Computed values

carbon (Fd3̄m, cubic), aluminum substitutional adjacent to a sulfur substitutional, charge 0, spin 1/2, about Cs symmetry, nucleus: Al with 6 C at 1.74 to 2.33 Å and 1 S at 2.01 Å, part of the defect, 2.01 Å from the atom with the most spin | PBEsol on HSE06 geometries | e²qQ/h of ²⁷Al: 29.0 MHz | site spin magnetisation (Voronoi-cell integration): 0.006 electrons
bixbyite indium oxide, indium-site magnesium adjacent to indium-site silicon, C1 geometry, q = 0 | PBEsol at r2SCAN's lattice (remark: the structure may be metastable in r2SCAN; further local modes may be missing) | average Si–O bond length over 4 bonds to the defect Si: 1.712 Å | average Mg–O bond length over 3 bonds to the defect Mg: 2.108 Å